Calculated properties

non-crystalline SiO2 with 4.1 surface OH groups per square nanometer, reaction O-H* + Mo(PhEt)2 → O-Mo(PhEt)(PhEt·H)* (Mo(PhEt)2 = bis(ethylbenzene)molybdenum) at a full inhibitor layer of trimethoxy(propyl)silane (bound by Si(nPr)(OMe)3 + H* → SiC5H13O2* + CH4O; 2.8 per nm²), less one molecule per cell,, lateral cell area 1.45 nm², under 10 Pa of gas / transition-state theory on rev-vdW-DF2//r²SCAN+rVV10 (remark: not checked against measurements; a spectator ligand has slipped on or left its metal; an unconfirmed saddle; one patch of a glass that a learned potential made; the product can fall back, so it assumes a further step that takes 1 s; the slab has a lower form; with estimated vibrations) / log10 of net reaction events per site per second at 150 °C, disregarding competing reactions: -22.1 / log10 of net reaction events per site per second at 250 °C, disregarding competing reactions: -20.9 / log10 of net reaction events per site per second at 350 °C, disregarding competing reactions: -20.1